Hf-site Lu in polar orthorhombic hafnium(IV) oxide [Pca21, #29] (charge 0, spin 1/2, about C1 symmetry, nucleus: Hf with 7 O at 2.03 to 2.24 Å, 2.24 Å from the atom with the most spin) was studied in DD-PBE0 on HSE06 geometries (remark: a lower, rearranged state exists; the defect's images may have set the spin's place; the electron may be partly the host's own), where its Voronoi spin population of the atom equals -0.004 electrons. Within HSE06 hybrid DFT, Sn-site Cr in rutile tin(IV) oxide (charge -1, spin 3/2, about D2h symmetry, nucleus: Sn with 6 O at 2.03 to 2.09 Å, 3.68 Å from the atom with the most spin, mean of 4 alike) (remark: the isotropic part lacks core polarization) is found to have an A(¹¹⁹Sn) principal value (smallest in magnitude) of -22.5 MHz, a ¹¹⁹Sn hyperfine A-tensor eigenvalue with the second-largest absolute value of -23.0 MHz and a largest-magnitude principal value of the ¹¹⁹Sn hyperfine tensor of -25.5 MHz. Within G0W0@ωB97X-D3(BJ)//ωB97X-D3(BJ), gaseous Nb(NtBu)Cl3 (name: (tert-butylimido)trichloroniobium) (remark: not checked against measurements) is found to have a binding energy of occupied level 1, counted from the highest, with levels of like energy grouped of 10.3 eV, a binding energy of occupied level 2, counted from the highest, with levels of like energy grouped of 11.6 eV, a binding energy of occupied level 3, counted from the highest, with levels of like energy grouped of 12.1 eV, a binding energy of occupied level 4, counted from the highest, with levels of like energy grouped of 12.6 eV, a binding energy of occupied level 5, counted from the highest, with levels of like energy grouped of 12.9 eV and a binding energy of occupied level 6, counted from the highest, with levels of like energy grouped of 13.2 eV. Within rev-vdW-DF2, the reaction Ru(acac)3* → Ru(acac)2* + acac* on Ru(10-15) precovered with 5.9 NH per nm² (1.69 nm² cell, acac: acetylacetonate) (remark: this method missed its lab check on clean surfaces' barriers; the layer rearranges into a higher form than its reference, and a lower one may exist; the search may have missed a lower arrangement of the layer) is found to have an activation energy from the adsorbed reactant of 0.34 eV and an apparent activation energy relative to the gas-phase reactant of -2.18 eV. Al-site Ge complexed with Al-site Ge in aluminium nitride (minimum-energy configuration at every charge state) was studied in HSE06 hybrid DFT (remark: not checked against measurements), where its defect relaxation volume for q = 0 equals 8.9 Å³, its rate of change of formation energy with (001) in-plane biaxial tensile strain at charge 0 equals -28 meV/%, its strain derivative of the defect formation energy for uniaxial stress along [100] (tensile strain positive), charge state 0, minimum over defect orientations equals -14 meV/% and its rate of change of the formation energy with uniaxial-stress tensile strain along [100], q = 0, highest value over orientations equals -2 meV/%. Hf-site La complexed with Hf-site Ta in ordered Hf0.5Zr0.5O2 [Pc, #7] (polar orthorhombic phase, Hf and Zr in alternate (001) planes, charge 0, atom: O with 1 Zr at 2.02 Å, 1 Hf at 2.05 Å and 1 La at 2.22 Å, 2.2 Å from the defect) was studied in r2SCAN meta-GGA, where its ground-state partial charge on oxygen from Bader analysis equals -1.30 e and its Δq_Bader(O) relative to the pristine bulk equals 0.02 e. Sb on Y's site in cubic Y2O3 [Ia-3] (on the Y site with 6 O neighbours at a mean 2.28 Å, net spin 0 μB at charge +2 and 1 μB at charge +1) was studied in r2SCAN meta-GGA (remark: one charge is never the lowest (negative U); such values missed their lab check), where its emission FWHM at 0 K for electron capture in charge state +2 equals 0.48 eV. Interstitial Sb (Sb_i) diffusion in Ta4N3 [I4/mmm, #139] (NaCl-derived structure with ordered structural vacancies) was studied in optB86b-vdW on r2SCAN geometries (remark: not checked against measurements; a lower path may be missing), where its migration barrier within the (001) plane equals 4.12 eV, its upper bound on the migration barrier for three-dimensional diffusion equals 5.03 eV and its dissolution energy of Sb at the rate-limiting saddle point (reference: bulk antimony) equals 11.79 eV. Ga-site Be complexed with Ga-site Si in monoclinic gallium sesquioxide (defect charge 0, Ga site with CN = 4, host d(Ga–O) = 1.84–1.87 Å) was studied in r2SCAN meta-GGA, where its net Bader charge of one oxygen atom located 0.9 Å from the centre of the defect equals -1.57 e, its net Bader charge of one oxygen atom located 2.2 Å from the centre of the defect equals -1.42 e, its average Bader charge of 2 O atoms 2.3 Å from the defect center (lower-valued of 2 types at that distance) equals -1.50 e, its partial charge q from Bader analysis of one O atom 2.3 Å away from the defect center, the higher in signed value of 2 types there equals -1.40 e, its net Bader charge of one gallium atom located 2.8 Å from the centre of the defect equals 1.99 e and its net Bader charge of one gallium atom located 2.9 Å from the centre of the defect equals 1.99 e. Within r2SCAN meta-GGA, interstitial Ga in Ti2CN [I41/amd, #141] (ordered alloy) (remark: not checked against measurements; it pushes an atom of N off its site) is found to have an E_sol(Ga) vs. bulk Ga of 8.99 eV. Within HSE06 on r2SCAN+rVV10 geometries, vacancy-compensated Zr-doped AlN in the layered hexagonal phase, kept flat, with 6.25% Zr and 2.08% vacancies per cation site (epitaxially strained to the (0001) plane of the wurtzite phase at -2% biaxial strain, single Al44Zr3N48 SQS) (remark: this method missed its lab check) is found to have a calculated energy band gap (counting any defect levels) of 3.59 eV. Ta-site W complexed with a Ta monovacancy in WC-type tantalum(III) nitride (at the lowest point of the migration energy curve) was studied in DFT (PBEsol) (remark: a rival form or path lies close; not checked against measurements), where its algebraically smallest eigenvalue of Pij, the elastic dipole tensor (positive if the crystal expands) equals -24.2 eV, its intermediate principal elastic dipole component (sign convention: positive = expansive) equals -7.1 eV and its elastic dipole tensor, max. principal value (> 0 for expansion) equals -6.9 eV. the PtCl2(CO)2* → PtCl(CO)2* + Cl* elementary reaction on Si-terminated PtSi ((011) facet, axes b < a < c) with an Si precoverage of 15.8 per nm² (1.58 nm² surface supercell) was studied in harmonic transition-state theory on RPBE//rev-vdW-DF2 (remark: the barrier may be too high, as the path starts above the reactants' lowest state; the saddle has no imaginary mode on a rigid slab; the search may have missed a lower arrangement of the layer; the saddle is mainly another motion than the bond's breaking; may be too fast, as any rise to the separated fragments isn't counted), where its log10 of the reaction probability per incident gas molecule at 300 °C equals -7.0. Within r2SCAN meta-GGA, V_O–H complex near the a-HfO2/a-SiO2 interface, model 2 (0.3 angstroms inside the HfO2 (amorphous) from interface 1) (remark: one site in one model; the glass itself may hold the carrier; the same calculation in HSE06 missed its lab check) is found to have a (+1/-1) charge transition level above the a-HfO2 VBM of 3.58 eV. Within HSE06 on r2SCAN geometries, an In atom (bonded to 5 O; 3.76 Å from the defect) at an O vacancy holding one H (charge +1; as H on metal; the missing O was bonded to 2 In, 1 Ga and 1 Zn; nearest metals Ga at 1.7 Å, In at 2.2 Å, In at 2.3 Å, Zn at 2.7 Å and Ga at 3.2 Å) in amorphous phase of In-Ga-Zn-O with 3:1:1 cation stoichiometry (remark: such values missed their lab check, which had only other elements; a learned potential made the glass; includes a lasting rearrangement of the glass) is found to have a C_Q(¹¹⁵In) of 325 MHz. Within PW6B95-D3(BJ)//ωB97X-D3(BJ), gaseous Rh(OOH)Cl2 (remark: a ground state's spin is unsure) is found to have an E(triplet) − E(singlet) of 9.4 kJ/mol. Si-site Al complexed with a N-on-O antisite in sinoite (disilicon dinitride oxide) (minimum-energy configuration at every charge state) was studied in DD-r2SCAN (remark: the pair may not be bound; the supercell may bias an open shell's anisotropy; not checked against measurements), where its lowest diagonal component of the elastic dipole tensor in its principal axes, for charge state -1 and a Fermi level at the valence band edge (positive if it swells the crystal) equals 7.9 eV, its median eigenvalue of Pij for q = -1 and EF = Ev (positive = lattice expansion) equals 10.1 eV and its highest principal component of the elastic dipole tensor, P_max (charge state -1, Fermi level at the valence band maximum, positive for expansion of the host) equals 14.2 eV. the reaction SiH4* → SiH3* + H* on Si-terminated NiSi2(111) precovered with 15.6 Ni per nm² (1.15 nm² cell) was studied in rev-vdW-DF2 (remark: this method missed its lab check on clean surfaces' barriers; it binds differently on the clean surface), where its difference in gas-referenced transition-state energy between the covered and clean surfaces (covered − clean) equals -2.09 eV. Within r2SCAN meta-GGA, pentatungsten trisilicide [I4/mcm, #140] (W5Si3 prototype, [001] tensile loading, all other stresses zero) (remark: not checked against measurements; in r2SCAN an instability sets in before the peak) is found to have a critical engineering strain εc at peak tensile stress of 37.5 %. Within HSE06 hybrid DFT, Ge-site Cd in quartz-type germanium(IV) oxide (remark: the host's gap may be too narrow) is found to have a (+2/+1) CTL above the VBM of 1.86 eV, a (+2/+1) CTL below the CBM of 3.72 eV, a (+1/0) CTL above the VBM of 2.28 eV, a (+1/0) CTL below the CBM of 3.31 eV, a (0/−1) CTL above the VBM of 2.63 eV and a (0/−1) CTL below the CBM of 2.95 eV. Within rev-vdW-DF2, the band of the O-H stretch of weakly hydrogen-bonded OH bonded to Al (one mode per cell) at the reacting site after the step O-H* + HfCl4 → O-HfCl3* + HCl on amorphous Al2O3 with 7.2 OH per nm² (1.1 nm² cell) (remark: one small patch, and a learned potential made the glass; other bonds also changed, which the equation doesn't show; the product may have lower forms) is found to have a bond length averaged over the stretching bonds of 0.971 Å. Within r2SCAN on HSE06 geometries, Ga on Si's site next to Ge on Si's site in alpha-quartz SiO2 [P3221] (charge 0, spin 1/2, about C1 symmetry, nucleus: Ge with 4 O at 1.71 to 1.81 Å, part of the defect, 1.81 Å from the atom with the most spin) (remark: HSE06, which gave the structure, may spread the hole too far; the isotropic part lacks core polarization) is found to have a ⁷³Ge Fermi contact hyperfine interaction of 16.5 MHz and a b(⁷³Ge) (hyperfine tensor with A∥ = a + 2b) of 0.40 MHz. Within r2SCAN meta-GGA, a substitutional N dopant complexed with interstitial O in germanium (at the measured lattice, charge +1, Cs symmetry, local vibrational mode: the 4th highest of 5, shared by the defect's O and N) is found to have a ν_harm(¹⁸O) − ν_harm(¹⁶O) for isotopic substitution of the defect O of -4.0 cm-1 and a change in harmonic vibrational frequency on ¹⁵N labelling of the ¹⁴N atom of the defect of -9.1 cm-1. Within DFT (PBEsol), a random distribution of Br on the Al sublattice of aluminium [Fm-3m, #225] (concentration of 5.8 per 100 host sites) (remark: the lattice partly rebuilt itself on relaxing; a cell changed shape, which a film might not allow) is found to have a mass per unit volume of 2.87 g/cm3 and a volume change relative to the perfect crystal with the same number of lattice sites (uncertainty at least 0.5 percentage points) of 7.2 %.